| Crystal | Space group | Theory | Shear modulus [GPa] | Young's modulus [GPa] |
|---|---|---|---|---|
| Mo₇Zr | Im-3m | r²SCAN | 104 | 273 |
| Mn₄Zr₂P₃ | P-62m | r²SCAN | 98 | 241 |
| Sc₂Ba₂O₅ | Pbam | r2SCAN+rVV10 | 55 | 141 |
| ε-nickel nitride | - | r²SCAN | 80 | 213 |
| Na₆Cu₉P₈O₃₂ | P-1 | r2SCAN+U | 38 | 96 |
| Al₇BN₈ | Cm | r²SCAN | 139 | 344 |
| olivine-type magnesium thioaluminate | - | r²SCAN | 39 | 98 |
| MgZnNiMnTi4O12 | P1 | r2SCAN+U | 80 | 209 |
| Ti₂HfO₆ | C2/m | r2SCAN+U | 78 | 203 |
| RuGaO₄ | Cmmm | r²SCAN | 89 | 232 |
| ScFe3Co8Ga4 | R-3m | r²SCAN | 93 | 238 |
| CrThB₄ | Pbam | r²SCAN | 188 | 436 |
| Nb₂Cu₃O₈ | P-1 | r²SCAN | 54 | 140 |
| AuLiS | Fddd | r²SCAN | 13 | 35 |
| Cu₇Rh | Fm-3m | r²SCAN | 56 | 153 |
| HfNi₂Sb | P6₃/mmc | r²SCAN | 69 | 182 |